DFT results

SevenNet-0 (machine-learned potential) run on cadmium mercury sulfide (Cd3HgS4) (No. 160), ε_biax = +2% in the (11-20) plane finished: strain energy E_s = 4.374 meV atom⁻¹, mean in-plane stress (negative in compression) = 1.407 GPa
PET-OMAD-S (machine-learned potential) run on Sc4BiS3 (I4/mmm), -2% uniaxial strain along [110] finished: strain energy E_s = 2.365 meV atom⁻¹, uniaxial stress (+ tensile, − compressive) = -1.922 GPa
MACE-MPA-0 (machine-learned potential) run on UCoGa (P-62m), +0.8% biaxial strain in the (0001) plane finished: strain energy E_s = 0.854 meV atom⁻¹, mean in-plane stress (negative in compression) = 1.011 GPa
DFT-r2SCAN run on NaBa2O6At (No. 225), uniaxial strain ∥ [001]: -1.2% finished: strain energy E_s = 1.090 meV atom⁻¹, uniaxial stress (+ tensile, − compressive) = -1.711 GPa
DFT-PBEsol run on Pb4SnSe3Te2 (No. 160), ε_biax = +0.75% in the (11-20) plane finished: strain energy E_s = 0.957 meV atom⁻¹, mean in-plane stress (negative in compression) = 0.694 GPa
PET-OMAD-S (machine-learned potential) run on CrB-type vanadium monoboride (No. 63), uniaxial strain ∥ [010]: -3% finished: strain energy E_s = 14.60 meV atom⁻¹, uniaxial stress (+ tensile, − compressive) = -18.33 GPa
r2SCAN+D3(BJ) run on Ga4Al4Se7S (No. 156), under biaxial strain of +4.5% in the (0001) plane, other dimensions fixed finished: strain energy E_s = 36.62 meV atom⁻¹, mean in-plane stress (negative in compression) = 4.877 GPa
EAM (force field) run on 4H-metallic silver (No. 194), uniaxial strain ∥ [0001]: -3% finished: strain energy E_s = 7.249 meV atom⁻¹, uniaxial stress (+ tensile, − compressive) = -4.538 GPa
PET-OMAD-S (machine-learned potential) run on GaAl4N2P3 (No. 119), uniaxial strain ∥ [001]: +0.5% finished: strain energy E_s = 0.082 meV atom⁻¹, uniaxial stress (+ tensile, − compressive) = 0.348 GPa
MEAM (force field) run on PtCo3 (Pm-3m), -1.6% biaxial strain in the (110) plane finished: strain energy E_s = 7.846 meV atom⁻¹, mean in-plane stress (negative in compression) = -6.333 GPa
PET-OMat-S (machine-learned potential) run on TiFe6Ge4Si2 (No. 191), uniaxial strain ∥ [1-100]: +1.5% finished: strain energy E_s = 1.462 meV atom⁻¹, uniaxial stress (+ tensile, − compressive) = 2.459 GPa
PET-OMAD-S+D3(BJ) (machine-learned potential) run on HfTeHI (No. 160), shear strain of +6.75% between the [1-100] and [0001] directions finished: strain energy E_s = 7.864 meV atom⁻¹, shear component of the stress tensor = 1.871 GPa